1. Ni4TiGeO8 (space group F-43m): r2SCAN+U+rVV10 bulk modulus B 206 GPa
2. Sn2Sc2O7 (space group Pmmn, #59): r2SCAN+rVV10 bulk modulus B 200 GPa
3. LiKS (space group P4/nmm, #129): r²SCAN bulk modulus B 31 GPa
4. Ba5O4 (space group I4/m, #87): r²SCAN bulk modulus B 50 GPa
5. Zr3GeTe3 (space group I4132): r2SCAN+rVV10 bulk modulus B 69 GPa
6. Sb3AsSe6 (space group R3, #146): r²SCAN bulk modulus B 11 GPa
7. CdZn4Se5 (space group I-4m2): r²SCAN bulk modulus B 62 GPa
8. ordered Ge0.125Si0.875O2 (space group P3121, #152): r²SCAN bulk modulus B 40 GPa
9. SnBeCu2Te4 (space group I-42m, #121): r²SCAN bulk modulus B 53 GPa
10. RuHoGe (space group Pnma, #62): r²SCAN bulk modulus B 136 GPa
11. Al2Ga2SiO8 (space group C2/m, #12): r²SCAN bulk modulus B 193 GPa
12. MgHgZn2S4 (space group I-42m): r2SCAN+rVV10 bulk modulus B 70 GPa
13. SnPtTe (space group Pca21, #29): r²SCAN bulk modulus B 106 GPa
14. C6H8N4S (space group P21/c, #14): r2SCAN+rVV10 bulk modulus B 13 GPa
15. TaHf4C5 (space group R-3m, #166): r²SCAN bulk modulus B 264 GPa
16. ordered Ge0.75Si0.25O2 (space group P3221, #154): r²SCAN bulk modulus B 43 GPa
17. Ag32Sn7WSe32 (space group Cm): r2SCAN+rVV10 bulk modulus B 41 GPa
18. Ba2SiTe4 (space group P21/m): r2SCAN+rVV10 bulk modulus B 26 GPa
19. Ga2Si2O7 (space group C2/c): r2SCAN+rVV10 bulk modulus B 132 GPa
20. LaRhI (space group P-3m1): r2SCAN+rVV10 bulk modulus B 38 GPa
21. CdOsSc2 (space group Fm-3m, #225): r²SCAN bulk modulus B 124 GPa
22. Hf3Dy5N8 (space group R-3m, #166): r²SCAN bulk modulus B 215 GPa
23. CoAl2 (space group Fm-3m): r²SCAN bulk modulus B 127 GPa
24. Sr2Si3 (space group P21/m): r²SCAN bulk modulus B 49 GPa